Calculated properties

Q: What does HSE06 hybrid DFT give for Mo3CAs (Cmcm) (+1.5% biaxial strain in the (001) plane)?
A: The calculated bandgap energy is 0.00 eV.

Task: estimate the r2SCAN meta-GGA result for CaMgAg3AuIn2 (R3m) (R3m order with 17% unlike pairs).
Answer: calculated bandgap energy 0.00 eV

Task: estimate the HSE06 hybrid DFT result for orthorhombic perovskite strontium zirconate (Pnma) (biaxial ε∥ = +1%, (100) plane).
Answer: calculated bandgap energy 5.24 eV

Task: estimate the HISS result for Mn4As3 (C2/m) (remark: not the ground state).
Answer: calculated bandgap energy 0.00 eV

Task: estimate the WC result for Y3PtLi2 (P-3m1) (on the lattice of Y3PtZn2).
Answer: calculated bandgap energy 0.00 eV

Q: What does GGA-PBEsol give for Pb3Nb2TiO9 (P-3m1) (on the lattice of Ba3Nb2TiO9)?
A: The calculated bandgap energy is 0.00 eV.

Q: What does HSE06+D3(BJ) give for trigonal HfSnPtS6 (P3m1)?
A: The calculated bandgap energy is 1.51 eV.

Q: What does mBEEF give for CdGa4Sb4Se (R3m)?
A: The calculated bandgap energy is 0.25 eV.

Task: estimate the r2SCAN meta-GGA result for AgAlTiTe4 (I-4).
Answer: calculated bandgap energy 0.87 eV

Task: estimate the HSE06+D3 result for monoclinic C2H4N2Se2 (P2_1/c) (at 1 gigapascals).
Answer: calculated bandgap energy 2.68 eV

Task: estimate the HSE06 hybrid DFT result for rhombohedral KCN (potassium cyanide) (R3m).
Answer: calculated bandgap energy 6.77 eV

Task: estimate the SCC-DFTB+LJ (tight binding) result for orthorhombic C7H9N (Fdd2) (at 0.5 gigapascals).
Answer: calculated bandgap energy 4.35 eV

Q: What does HSE06 hybrid DFT give for trigonal Be3Zn3SeTe5 (P3m1)?
A: The calculated bandgap energy is 1.92 eV.

Task: estimate the GGA-PBEsol result for monoclinic Cd2Zn3Se3Te2 (Cm) (same cell size and shape as Mg2Zn3Se3Te2).
Answer: calculated bandgap energy 0.67 eV

In the lab, unstrained IrSn2 (Fm-3m) shows a band gap of 0 eV (a metal, no gap).
Q: What does HSE12s give for IrSn2 (Fm-3m) (+1.5% biaxial strain in the (110) plane)?
A: The calculated bandgap energy is 0.00 eV.

Task: estimate the HSE06+D3 result for monoclinic NS3F (Pc).
Answer: calculated bandgap energy 3.15 eV

Q: What does DFT-LDA give for C11b Cr2Al (I4/mmm) (+1% uniaxial strain along [100])?
A: The calculated bandgap energy is 0.00 eV.

Q: What does HISS give for HfZrB4 (P6/mmm) (-2% biaxial strain in the (10-10) plane)?
A: The calculated bandgap energy is 0.00 eV.

Task: estimate the HSE06 hybrid DFT result for monoclinic Cd2Al2SiGeO8F2 (C2) (uniaxial strain ∥ [010]: -2.4%, transverse dimensions constant).
Answer: calculated bandgap energy 4.65 eV

Q: What does evGW0@r²SCAN give for KSbI4 (C2/m) (+0.75% biaxial strain in the (100) plane)?
A: The calculated bandgap energy is 2.81 eV.

Q: What does HSE06 hybrid DFT give for SmCuGe (P4/nmm) (remark: not the ground state)?
A: The calculated bandgap energy is 0.00 eV.

Q: What does DFT-LDA give for HfV2Te4 (Cm)?
A: The calculated bandgap energy is 0.00 eV.

Task: estimate the PBE0-1/3 result for triclinic C2H6N10S2 (P-1) (biaxial ε∥ = -1%, (001) plane).
Answer: calculated bandgap energy 4.79 eV

Q: What does M05 give for tetragonal K2NaLaF6 (I4/m) (biaxial ε∥ = -1.5%, (001) plane)?
A: The calculated bandgap energy is 9.19 eV.